First-principles data

DFT-LDA run on trigonal scandium indium aluminum arsenide (ScInAl₂As₄) (P3m1, trigonal), +1.5% (0001) biaxial strain finished: volume = 25 Å³/atom
SevenNet-0 (machine-learned potential) run on Li5NbO5 (C2/m) finished: volume = 10 Å³/atom